Q: What does r²SCAN+rVV10 give for triclinic C18H28F6O6Zn (P-1, No. 2)?
A: The electrons per atom (filled shells, Zn 3d) is 10, the band centre from the valence band top (filled shells, Zn 3d) is -4.07 eV, the electrons per atom (filled shells, H 1s) is 0.7, the band centre from the valence band top (filled shells, H 1s) is -4.85 eV, the electrons per atom (filled shells, C 2p) is 2.7 and the band centre from the valence band top (filled shells, C 2p) is -4.75 eV.

Task: estimate the r2SCAN result for hexagonal Er2Mn12P7 (P-6, No. 174).
Answer: electrons per atom (filled shells, Er 5d) 2.5, electrons per atom (filled shells, Mn 3d) 5.8, band centre from the Fermi level (filled shells, Mn 3d) -2.75 eV, electrons per atom (filled shells, P 3p) 4.0 and band centre from the Fermi level (filled shells, P 3p) -4.83 eV